Calculated properties

Formula & Symmetry & Case & Theory & Remark & Result \\
\hline
δ-TiH2 & - & (111) surface, 7.7 Å thick film & DFT (PBEsol) & doubtful: it includes the strain energy of another functional's geometry & surface energy 1.60 J/m² \\
PdTa2S3Se3 & - & free-standing 2D crystal & DFT (PBE) & doubtful & work function 5.32 eV \\
HfTiN & Cmmm & (010) surface, 7.5 Å thick film & AM05 & - & density of states within about 0.2 eV of the Fermi level 0.930 states/eV per atom \\
YTaC2 & R-3m & (11-20) surface, 6.5 Å thick film & DFT-LDA & - & surface energy 2.72 J/m² \\